Calculated properties

Ga1 Mg4 Pd1 (space group #97) | PET-OMat-S (machine-learned potential) | cell volume per atom: 19.6 Å³/atom
Al5 Ga1 P5 Sb1 (space group #156) | PET-OMat-S (machine-learned potential) | elastic stiffness c44: 37.38 GPa | Hill-averaged Poisson ratio: 0.263 | Vickers hardness (empirical model): 6.136 GPa | isotropic aggregate VP: 6.487 km/s | aggregate shear-wave velocity VS: 3.680 km/s | Debye temperature from elastic constants: 433.5 K